Simulation summary

## bare W(110) surface, surface W atom (bonded to 10 W, and to Xe of the adsorbate; level with the adsorbate-free surface's top heavy atom) beside reacted XeF2 (split into Xe (on W) and 2 × F (on W)), adsorbed at a surface density of 0.88 × 10¹⁴ per cm²
RPBE ΔSCF on r²SCAN+rVV10 geometries results
remark: its lab check passed, but had no case like this; other products may be lower
core-level W 4f7/2 binding energy (from the Fermi level, calibrated to one measured line): 31.13 eV
core-level W 4f7/2 binding-energy shift (relative to the substrate's own line): -0.26 eV

## metal-insulator-metal stack (amorphous SiO2, W(110) electrodes, O excess of 1.8 atoms/nm²), W atom (bonded to 1 O at 2.34 Å and 10 W at 2.65 to 3.18 Å; in the electrode's outer plane) in a stack
PBEsol ΔSCF on r²SCAN geometries results
remark: atoms' shifts narrowly missed their lab check; one small model of the interface; the stack has a lower, rebuilt form
core-level W 4f7/2 binding energy (from the Fermi level, calibrated to one measured line): 31.05 eV
core-level W 4f binding-energy shift (relative to the mean line inside the electrode): -0.10 eV
initial-state part of the W 4f shift (relative to the mean line inside the electrode): 0.01 eV
final-state (screening) part of the W 4f shift (relative to the mean line inside the electrode): -0.11 eV

## bare Rh(111), W atom (in C4O4W; bonded to 4 C, and to 3 Rh of the surface) of reacted W(CO)6 (split into C4O4W (on Rh) and 2 × CO (on Rh)), coverage 1.01 per nm²
r²SCAN ΔSCF on r²SCAN+rVV10 geometries results
remark: its lab check passed, but had no case like this; its calibration, in a metal, may not carry over; other products may be lower; less sure for a transition metal in a compound
core-level W 4f7/2 binding energy (from the Fermi level, calibrated to one measured line): 30.92 eV

## metal-insulator-metal stack (amorphous Al2O3, W(110) electrodes, O excess of 6.2 atoms/nm²), W atom (bonded to 1 O at 2.14 Å and 8 W at 2.63 to 3.12 Å; in the electrode's outer plane) in a stack
r²SCAN ΔSCF results
remark: atoms' shifts narrowly missed their lab check; one small model of the interface; the stack has a lower, rebuilt form
core-level W 4f7/2 binding energy (from the Fermi level, calibrated to one measured line): 31.16 eV
core-level W 4f binding-energy shift (relative to the mean line inside the electrode): 0.04 eV

## W(110)/monoclinic HfO2(010)/W(110) with an excess of 5.6 O atoms nm⁻², W atom (bonded to 2 O at 2.04 to 2.21 Å, 1 N at 2.14 Å and 6 W at 2.69 to 3.25 Å; bonded to the added N; in the electrode's outer plane) at N on O's site (1.7 Å into the monoclinic HfO2(010) from the electrode's outer plane) in a stack
r²SCAN ΔSCF results
remark: atoms' shifts narrowly missed their lab check; one small model of the interface
core-level W 4f7/2 binding energy (from the Fermi level, calibrated to one measured line): 31.69 eV
core-level W 4f binding-energy shift (relative to the mean line inside the electrode without the defect): 0.60 eV

## amorphous Al2O3 on an amorphous InGa3Zn2O8 substrate, added W atom (bonded to 5 O at 1.78 to 1.94 Å; 2.3 Å into the amorphous InGa3Zn2O8 from the interface) at W on Ga's site with added H (charge +4; 2.8 Å into the amorphous InGa3Zn2O8 from the interface) in a stack
PBEsol ΔSCF on HSE06 geometries results
remark: atoms' shifts narrowly missed their lab check; one small model of the interface; includes a wider rearrangement of the stack; a lower structure may be missing; a final state kept from drawing electrons into an empty level
core-level W 4f7/2 binding energy (from the valence band maximum of amorphous InGa3Zn2O8, calibrated to one measured line): 33.59 eV

## bare Ru(0001), W atom (in F3W; bonded to 3 F, and to 2 Ru of the surface) of the adsorbed product of the step WF4* → WF3* + F* (earlier: WF6 dissociates at its bond to F, then the fragment gives F to the face), coverage 0.99 per nm²
r²SCAN ΔSCF on r²SCAN+rVV10 geometries results
remark: its lab check passed, but had no case like this; its calibration, in a metal, may not carry over; the product may have lower forms; less sure for a transition metal in a compound
core-level W 4f7/2 binding energy (from the Fermi level, calibrated to one measured line): 32.55 eV

## amorphous SiO2 with 4.1 OH per nm², W atom (in F3W; bonded to 3 F, and to 3 O of the surface) of the adsorbed product of the step O-H* + (O)2WF4* → (O)3WF3* + HF (earlier: WF6 binds at O-H and loses F as HF, then the grafted group loses F as HF to another O-H), coverage 0.69 per nm²
r²SCAN ΔSCF on r²SCAN+rVV10 geometries results
remark: its lab check passed, but had no case like this; one small patch, and a learned potential made the glass; the surface is metastable, as it has a lower form; its calibration, in a metal, may not carry over; the product may have lower forms; less sure, as electrons probably drifted into a level that the hole pulls down; functionals disagree widely; less sure for a transition metal in a compound
core-level W 4f7/2 binding energy (from the vacuum level of the adsorbate-free surface, calibrated to one measured line): 43.17 eV